First-principles data

## wurtzite ZnO (P63mc), Ag on Zn's site, charge -1, atom: Zn with 4 O at 1.91 to 1.99 Å, 3.2 Å from the defect
r²SCAN ΔSCF results
remark: such values missed their lab check, which had only other elements
Zn 2p core-level shift relative to the perfect crystal: -0.54 eV
initial-state term of ΔE_B(Zn 2p) (defective minus perfect crystal): -0.50 eV
final-state contribution to the Zn 2p core-level shift relative to the perfect crystal: -0.04 eV

## a-InGaZnO4 model prepared by cooling at 270 K/ps, Zn atom (neighbours O at 1.95, 2.04 and 2.05 Å; H at 1.61 Å; nearest metal Zn at 2.75 Å; 1.61 Å from the defect) at an O vacancy holding two H (charge 0; as two H on metals; the missing O was bonded to 3 Zn; nearest metals Zn at 1.6 Å, Zn at 2.1 Å, Zn at 2.3 Å, Zn at 3.1 Å and In at 3.7 Å)
r²SCAN ΔSCF results
remark: not checked against measurements; a learned potential made the glass
Zn 2p chemical shift in binding energy, referenced to the average of all Zn sites in the defect-free film: 0.09 eV